Crystal; Case; Functional; Remark; Result
pristine W(110); "reaction [C4H9S]* + MoOCl4 → Cl* + [C4H9S]MoOCl3* at a full inhibitor layer of butanethiol (bound by BuSH → C4H9S* + ½ H2; 6.1 per nm²), 1.48 nm² cell, gas at 10 Pa"; transition-state theory on rev-vdW-DF2//r2SCAN+rVV10; "not checked against measurements; each molecule is taken to wait as the bound ion; from a constrained structure, not a true saddle; the adsorbed precursor is ionized, so this holds only at about one per cell; the top may be a constrained point on the way into the layer; with estimated vibrations"; log10 of the rate constant of the reaction from the adsorbed state in s⁻¹ (400 °C) -12.1
clean TiN(100); "reaction Ru(cymene)(chd) → Ru(cymene)* + chd* (Ru(cymene)(chd) = (1,3-cyclohexadiene)(p-cymene)ruthenium) at a full inhibitor layer of butanethiol (bound by BuSH → C4H9S* + ½ H2; 5.6 per nm²), less one molecule per cell,, 1.78 nm² cell, gas at 10 Pa"; transition-state theory on rev-vdW-DF2//r2SCAN+rVV10; "not checked against measurements; from a constrained structure, not a true saddle; the reference layer relaxed to a lower form; with estimated vibrations"; log10 of the rate constant of the reaction from the adsorbed state in s⁻¹ (250 °C) -73.5
hydroxylated hexagonal La2O3(0001), with 10.0 OH per nm²; "reaction [C6H6N]* + Ru(EtCp)2 → EtCp* + [C6H6N]Ru(EtCp) (Ru(EtCp)2 = bis(ethylcyclopentadienyl)ruthenium) at a full inhibitor layer of aniline (bound by aniline + OH* → C6H6N* + H2O; 3.3 per nm²), less one molecule per cell,, 1.20 nm² cell, gas at 10 Pa"; transition-state theory on rev-vdW-DF2//r2SCAN+rVV10; "not checked against measurements; from a constrained structure, not a true saddle; the constraint may raise the top; the slab has a lower form; the surface has many forms, and lower ones may exist; the true top may be higher; with estimated vibrations"; log10 of the rate constant of the reaction from the adsorbed state in s⁻¹ (250 °C) -28.0
SiO2(101) (α-cristobalite, 4.9 single SiOH/nm²); reaction O-H* + Ru(PhEt)(Et-chd) → O-Ru(Et-chd)(PhEt·H)* (Ru(PhEt)(Et-chd) = (1-ethyl-1,4-cyclohexadiene)(ethylbenzene)ruthenium), 1.63 nm² cell, gas at 10 Pa; transition-state theory on optB88-vdW//r2SCAN+rVV10; "r2SCAN+rVV10 missed its lab check on sticking probabilities; a lower path may exist; with estimated vibrations"; log10 of the rate constant of the reaction from the adsorbed state in s⁻¹ (250 °C) -3.8
amorphous Si3N4 functionalized with fluorine at 4.3 atoms/nm² and NH at 4.3 groups/nm²; "reaction RuCp2 → Ru(C5H5)* + C5H5* (opening one of the surface's Si-N bonds; RuCp2 = bis(cyclopentadienyl)ruthenium), 1.16 nm² cell, gas at 10 Pa"; transition-state theory on rev-vdW-DF2//r2SCAN+rVV10; "this method missed its lab check on sticking probabilities; a higher saddle may lie on the way; crowded by its periodic images; its edge-sharing tetrahedra may be unusually reactive; one patch of a glass that a learned potential made; the saddle covers only part of the step; the slab has a lower form; with estimated vibrations"; log10 of the rate constant of the reaction from the adsorbed state in s⁻¹ (250 °C) -13.8
Si0.5Ge0.5(100)-(2×1), with one H on each dimer atom; reaction Ge-H* + Si3H8 → Ge-SiH3* + SiH3(SiH3), 1.22 nm² cell, gas at 10 Pa; transition-state theory on HSE06-D3(BJ)//r2SCAN+rVV10; "r2SCAN+rVV10 missed its lab check on sticking probabilities; one random arrangement of the alloy; with estimated vibrations"; log10 of the rate constant of the reaction from the adsorbed state in s⁻¹ (250 °C) -8.3
amorphous Al2O3 with 7.2 OH per nm²; "reaction [C6H6N]* + GaCl3 → Cl* + [C6H6N]GaCl2 at a full inhibitor layer of aniline (bound by aniline + OH* → C6H6N* + H2O; 4.5 per nm²), less one molecule per cell,, 1.11 nm² cell, gas at 10 Pa"; transition-state theory on rev-vdW-DF2//r2SCAN+rVV10; "not checked against measurements; from a constrained structure, not a true saddle; one patch of a glass that a learned potential made; the slab has a lower form; with estimated vibrations"; log10 of the rate constant of the reaction from the adsorbed state in s⁻¹ (250 °C) 4.8
model of the native oxide film on cobalt, wurtzite CoO(0001) with bridging OH at a surface density of 5.7 nm⁻²; reaction Si(nPr)(OMe)3 → Si(nPr)(OMe)2* + OMe* (Si(nPr)(OMe)3 = trimethoxy(propyl)silane), 1.40 nm² cell, gas at 10 Pa; transition-state theory on optB88-vdW//r2SCAN+rVV10; "r2SCAN+rVV10 missed its lab check on sticking probabilities; a higher saddle may lie on the way; a lower path may exist; includes a rearrangement of the surface; this method nearly closes the oxide's gap; with estimated vibrations"; log10 of the rate constant of the reaction from the adsorbed state in s⁻¹ (250 °C) 6.6
hydroxylated (-111) surface of monoclinic HfO2 with terminal and bridging OH coverages of 2.3 and 2.3 nm⁻², respectively; "reaction Hf(NMe2)4 → Hf(NMe2)3* + NMe2* (Hf(NMe2)4 = tetrakis(dimethylamido)hafnium) at a full inhibitor layer of aniline (bound by aniline + OH* → C6H6N* + H2O; 4.6 per nm²), less one molecule per cell,, 1.31 nm² cell, gas at 10 Pa"; transition-state theory on HSE06-D3(BJ)//r2SCAN+rVV10; "not checked against measurements; from a constrained structure, not a true saddle; with estimated vibrations"; log10 of the rate constant of the reaction from the adsorbed state in s⁻¹ (250 °C) -34.0
2×1 reconstruction of Si(100) with one OH and one H coadsorbed on each dimer and OH at the same end of every dimer in a row; "reaction Si-H* + Ru(tmm)(CO)3 → Si-Ru(CO)3(tmm·H)* (Ru(tmm)(CO)3 = tricarbonyl(trimethylenemethane)ruthenium) at a full inhibitor layer of (dimethylamino)trimethylsilane (bound by SiMe3(NMe2) + H* → SiC3H9* + C2H7N; 3.4 per nm²), 1.18 nm² cell, gas at 10 Pa"; transition-state theory on HSE06-D3(BJ)//r2SCAN+rVV10; "not checked against measurements; a surface atom is drawn up, over an unknown barrier; an electron may have moved between the precursor and the surface; from a constrained structure, not a true saddle; its electronic state is in doubt; other bonds change too; with estimated vibrations"; log10 of the rate constant of the reaction from the adsorbed state in s⁻¹ (250 °C) -50.6
pristine Pt(111); "reaction Hf(NMe2)4 → Hf(NMe2)3* + NMe2* (Hf(NMe2)4 = tetrakis(dimethylamido)hafnium) at a full inhibitor layer of butanal (bound by butanal → C4H7O* + ½ H2; 5.4 per nm²), 1.67 nm² cell, gas at 10 Pa"; transition-state theory on optB88-vdW//r2SCAN+rVV10; "not checked against measurements; from a constrained structure, not a true saddle; the reference layer relaxed to a lower form; with estimated vibrations"; log10 of the rate constant of the reaction from the adsorbed state in s⁻¹ (250 °C) -31.4
pristine Mo(110); reaction Ru(EtCp)(dmpd) → Ru(EtCp)* + dmpd* (Ru(EtCp)(dmpd) = (2,4-dimethylpentadienyl)(ethylcyclopentadienyl)ruthenium), 1.12 nm² cell, gas at 10 Pa; transition-state theory on optB88-vdW//r2SCAN+rVV10; "r2SCAN+rVV10 missed its lab check on sticking probabilities; a higher saddle may lie on the way; crowded by its periodic images; the adsorbed molecule has a nearly broken bond; with estimated vibrations"; log10 of the rate constant of the reaction from the adsorbed state in s⁻¹ (250 °C) 3.9
pristine Ru(0001); "reaction [C4H9S]* + HfCp2Me2 → Me* + [C4H9S]Hf(C5H5)2Me (HfCp2Me2 = bis(cyclopentadienyl)dimethylhafnium) at a full inhibitor layer of butanethiol (bound by BuSH → C4H9S* + ½ H2; 5.7 per nm²), less one molecule per cell,, 1.57 nm² cell, gas at 10 Pa"; transition-state theory on rev-vdW-DF2//r2SCAN+rVV10; "not checked against measurements; a higher saddle may lie on the way; from a constrained structure, not a true saddle; with estimated vibrations"; log10 of the rate constant of the reaction from the adsorbed state in s⁻¹ (250 °C) -18.0
pristine Cu(111); "reaction [C6H5N]H* + AlEt3 → [C6H5N]AlEt2* + C2H6 (AlEt3 = triethylaluminium) at a full inhibitor layer of aniline (bound by aniline → C6H6N* + ½ H2; 5.4 per nm²), 1.48 nm² cell, gas at 10 Pa"; transition-state theory on optB88-vdW//r2SCAN+rVV10; "not checked against measurements; a lower path may exist; from a constrained structure, not a true saddle; with estimated vibrations"; log10 of the rate constant of the reaction from the adsorbed state in s⁻¹ (250 °C) -42.1
Cu2O(100) with 5.6 bridging OH per nm² (a model of copper's native oxide), carrying the product of O-H* + MoOF4 → O-MoOF3* + HF; reaction MoOF3* + H2 → MoHF3(OH)*, 1.43 nm² cell, gas at 10 Pa; transition-state theory on optB88-vdW//r2SCAN+rVV10; "not checked against measurements; the precursor's own reaction is doubtful; with estimated vibrations"; log10 of the rate constant of the reaction from the adsorbed state in s⁻¹ (250 °C) -5.6